Calculated properties

Crystal; Symmetry; Functional; Remark; Formation energy referenced to the P4mm phases of RbNaMg2Bi2 and RbNaCd2Bi2 [meV/atom]
Rb2Na2MgCd3Bi4; Fmm2, no. 42; DFT-LDA; doubtful: it includes the strain energy of another functional's geometry; -4.134